Calculated properties

## hexagonal Ni3Th7 (No. 186)
DFT-r2SCAN results
modulus of elasticity in shear: 28.4 GPa
elastic modulus: 75.6 GPa
lateral contraction ratio ν: 0.33
crystal density: 11.5 g/cm^3
modulus of hydrostatic compression: 74.5 GPa
Ranganathan–Ostoja-Starzewski anisotropy index: 0.04

## hexagonal GaLaCa (No. 194)
DFT-r2SCAN results
modulus of elasticity in shear: 28.8 GPa
elastic modulus: 70.4 GPa
lateral contraction ratio ν: 0.22
crystal density: 4.78 g/cm^3
modulus of hydrostatic compression: 42.2 GPa
Ranganathan–Ostoja-Starzewski anisotropy index: 0.30

## tetragonal Rh3FeMg2 (No. 123)
DFT-r2SCAN results
modulus of elasticity in shear: 80.4 GPa
elastic modulus: 205 GPa
lateral contraction ratio ν: 0.27
crystal density: 8.02 g/cm^3
modulus of hydrostatic compression: 149 GPa
Ranganathan–Ostoja-Starzewski anisotropy index: 0.19

## orthorhombic RuNiMo (No. 63)
DFT-r2SCAN results
modulus of elasticity in shear: 112 GPa
elastic modulus: 296 GPa
lateral contraction ratio ν: 0.32
crystal density: 10.8 g/cm^3
modulus of hydrostatic compression: 280 GPa
Ranganathan–Ostoja-Starzewski anisotropy index: 0.14

## Y5As4S (I4/m)
DFT-r2SCAN results
modulus of elasticity in shear: 59.2 GPa
elastic modulus: 144 GPa
lateral contraction ratio ν: 0.22
crystal density: 5.37 g/cm^3
modulus of hydrostatic compression: 84.9 GPa
Ranganathan–Ostoja-Starzewski anisotropy index: 0.49

## Rh4Sn3As (Pm)
DFT-r2SCAN results
modulus of elasticity in shear: 47.1 GPa
elastic modulus: 127 GPa
lateral contraction ratio ν: 0.35
crystal density: 9.81 g/cm^3
modulus of hydrostatic compression: 133 GPa
Ranganathan–Ostoja-Starzewski anisotropy index: 2.7

## monoclinic Mo2SmSbO9 (No. 15)
DFT-r2SCAN results
modulus of elasticity in shear: 27.0 GPa
elastic modulus: 68.6 GPa
lateral contraction ratio ν: 0.27
crystal density: 4.81 g/cm^3
modulus of hydrostatic compression: 48.0 GPa
Ranganathan–Ostoja-Starzewski anisotropy index: 0.49

## orthorhombic ordered TiGe1.5Si0.5 (No. 51)
DFT-r2SCAN results
modulus of elasticity in shear: 87.4 GPa
elastic modulus: 211 GPa
lateral contraction ratio ν: 0.21
crystal density: 6.06 g/cm^3
modulus of hydrostatic compression: 117 GPa
Ranganathan–Ostoja-Starzewski anisotropy index: 0.23

## trigonal Cu2Mg2Sr3Sb4 (No. 164)
r2SCAN+rVV10 results
modulus of elasticity in shear: 34.7 GPa
elastic modulus: 84.3 GPa
lateral contraction ratio ν: 0.21
crystal density: 5.09 g/cm^3
modulus of hydrostatic compression: 48.3 GPa
Ranganathan–Ostoja-Starzewski anisotropy index: 0.15

## monoclinic Ga5Pd2La4 (No. 10)
DFT-r2SCAN results
modulus of elasticity in shear: 22.4 GPa
elastic modulus: 60.1 GPa
lateral contraction ratio ν: 0.34
crystal density: 6.99 g/cm^3
modulus of hydrostatic compression: 63.0 GPa
Ranganathan–Ostoja-Starzewski anisotropy index: 0.92

## hexagonal Ni6Ge2As (No. 189)
DFT-r2SCAN results
modulus of elasticity in shear: 45.3 GPa
elastic modulus: 125 GPa
lateral contraction ratio ν: 0.38
crystal density: 8.83 g/cm^3
modulus of hydrostatic compression: 172 GPa
Ranganathan–Ostoja-Starzewski anisotropy index: 4.5

## tetragonal RhCoHfMg (No. 99)
DFT-r2SCAN results
modulus of elasticity in shear: 70.3 GPa
elastic modulus: 177 GPa
lateral contraction ratio ν: 0.26
crystal density: 9.78 g/cm^3
modulus of hydrostatic compression: 123 GPa
Ranganathan–Ostoja-Starzewski anisotropy index: 0.17

## Ca2LaIrO6 (P21/c)
DFT-r2SCAN results
modulus of elasticity in shear: 50.8 GPa
elastic modulus: 135 GPa
lateral contraction ratio ν: 0.33
crystal density: 6.15 g/cm^3
modulus of hydrostatic compression: 128 GPa
Ranganathan–Ostoja-Starzewski anisotropy index: 0.43

## trigonal PtCo2Te6 (No. 162)
r2SCAN+rVV10 results
modulus of elasticity in shear: 25.7 GPa
elastic modulus: 67.0 GPa
lateral contraction ratio ν: 0.30
crystal density: 8.53 g/cm^3
modulus of hydrostatic compression: 48.6 GPa
Ranganathan–Ostoja-Starzewski anisotropy index: 1.6

## tetragonal Al4Au3MgSr2 (No. 115)
DFT-r2SCAN results
modulus of elasticity in shear: 31.1 GPa
elastic modulus: 81.6 GPa
lateral contraction ratio ν: 0.31
crystal density: 6.85 g/cm^3
modulus of hydrostatic compression: 72.0 GPa
Ranganathan–Ostoja-Starzewski anisotropy index: 0.33

## monoclinic C7H3KN2O6 (No. 15)
r2SCAN+rVV10 results
modulus of elasticity in shear: 4.7 GPa
elastic modulus: 12.9 GPa
lateral contraction ratio ν: 0.38
crystal density: 1.92 g/cm^3
modulus of hydrostatic compression: 15.9 GPa
Ranganathan–Ostoja-Starzewski anisotropy index: 15